Calculated properties

The etch step (*Si)2(*SiH)Si(OH) + HBr(g) → (*Si)2SiBr(OH) + *SiH2 (HBr breaking the Si-Si dimer bond) on Si(100)-(2×1), with one OH and one H on each dimer, and every OH on the same side of the row (1.18 nm² cell) was studied in HSE06-D3(BJ)//r²SCAN+rVV10 (remark: r2SCAN+rVV10 missed its lab check on barriers), where its energy barrier from the adsorbed state equals 1.10 eV, its saddle-point energy relative to the separated reactants equals 0.59 eV and its reverse barrier equals 1.63 eV.
Within rev-vdW-DF2//r²SCAN+rVV10, the reaction SiHCl3 → SiCl3* + H* on dried a-SiO2 with strained, exposed Si sites and 1.4 free OH/nm² (in-plane cell area 1.45 nm²) (remark: r2SCAN+rVV10 missed its lab check on barriers; one patch of a glass that a learned potential made; the slab has a lower form) is found to have a reaction barrier from the adsorbed state of 0.68 eV and a ΔE‡ relative to the separated reactants of 0.17 eV.
Within ωB97M-V//r²SCAN+rVV10, the reaction NH2* + CF3C2H4SH → C3H4F3S* + NH3 on amorphous Si3N4 with 4.3 NH2 and 4.3 NH per 100 Å² of surface (in-plane cell area 1.16 nm²) (remark: r2SCAN+rVV10 missed its lab check on barriers; its edge-sharing tetrahedra may be unusually reactive; one patch of a glass that a learned potential made; the slab has a lower form) is found to have a reaction barrier from the adsorbed state of 0.95 eV and a ΔE‡ relative to the separated reactants of 0.17 eV.
The reaction Ge2H6 → GeH2(GeH3)* + H* (opening one of the surface's Si-Ge bonds) on Si0.5Ge0.5(100)-(2×1), with one H on each dimer atom (1.22 nm² cell) was studied in optB88-vdW//r²SCAN+rVV10 (remark: r2SCAN+rVV10 missed its lab check on barriers; one random arrangement of the alloy), where its reaction barrier from the adsorbed state equals 1.83 eV and its ΔE‡ relative to the separated reactants equals 1.36 eV.